Simulation summary

We ran r2SCAN + Landauer transport on N at the Σ3 symmetric tilt GB (coherent twin, plane (112), axis [1-10]) in bcc W (interstitial solute, areal density 2.71 nm⁻²) (remark: this method missed its lab check on pure metals' clean boundaries; may not be converged) and found that its solute-induced increase in specific grain boundary resistance is 0.172 fΩ m², its AR is 1.17 fΩ m², its mean probability of electron backscattering at the interface is 49.4 % and its Landauer conductance per unit area is 0.4234 ×10¹⁵ S/m².